Simulation summary

| Compound | Space group | Functional | Electronic permittivity behind the polarons | Static permittivity behind the polarons |
|---|---|---|---|---|
| InO | I4/mmm | r²SCAN | 5.25 | 10.2 |